Simulation summary

PET-OMAD-S (machine-learned potential) predicts that Sr$_{4}$MgZnSb$_{4}$ [Cm] (+1.5% (001) biaxial strain) has a volume of 32.4 Å³ per atom.
PET-OMat-S (machine-learned potential) gives Hf$_{3}$FeIr$_{2}$ [P4/mmm] (-2.4% (001) biaxial strain) an energy relative to the unstrained cell of 3.655 meV/atom and a mean in-plane stress, positive in tension of 0.185 GPa.
M06-2X predicts that C14H14Cl2N2OZn [P-1] has a calculated band gap of 5.26 eV.
PBEsol predicts that In$_{2}$CS [I$\bar{4}$2d] (uniaxial strain ε = +3% along [110]) has a hole mass (harmonic mean over directions) of 0.155 m_e, a median energy of the optical transitions of 4.279 eV, an energy relative to the unstrained cell of 5.295 meV/atom and a uniaxial stress, positive in tension of 2.783 GPa.
SevenNet-0 (machine-learned potential) predicts that NbCo$_{4}$Ti$_{5}$ [P4/mmm] (remark: doubtful: it relaxed to a cell whose proportions differ from the given one's by over 8%) has a volume of 14.1 Å³ per atom.
SevenNet-0 (machine-learned potential) gives Mn$_{4}$N [Pm$\bar{3}$m] a longitudinal speed of sound in a polycrystal of 6.649 km/s, a transverse speed of sound in a polycrystal of 2.876 km/s and an elastic Debye temperature of 441.7 K.
PBEsol+D3(BJ) predicts that MgSnBr$_{6}$ [P312] has a lowest optical phonon at the zone centre (negative if imaginary) of 48.93 cm⁻¹.
r2SCAN gives Cr$_{2}$ZrTi$_{2}$CO$_{4}$ [Imm2] (keeping the Cr$_{2}$ZrTi$_{2}$CN$_{4}$ lattice) (remark: doubtful) a density of states within about 0.2 eV of the Fermi level of 0.451 states/eV per atom, a spin polarisation near the Fermi level of -0.52 % and a largest spin moment on one atom of 3.072 μB.